DFT results

With r2SCAN+rVV10 on r2SCAN geometries, we obtain for one impact of a neutral 5 eV F atom on bare Si(100), with buckled dimers (p(2×2)) (incident along the normal, on a line that passes 1.79 Å from Si at the top and 0.84 Å from Si 1.4 Å below the top, slab at 0 K, at the moment of the greatest force on the projectile) (remark: not checked against measurements; one trajectory, not a mean) a P.E. w.r.t. the resting slab and a non-interacting projectile of -0.92 eV.
Calculations on one impact of a neutral 8 eV He atom on bare (100) face of W (incident along the normal, on a line that passes 1.81 Å from W at the top and 1.89 Å from W at the top, slab at 0 K, at the moment of the greatest force on the projectile) with PBEsol on r2SCAN geometries (remark: not checked against measurements; one trajectory, not a mean) yield a P.E. w.r.t. the resting slab and a non-interacting projectile of 6.98 eV.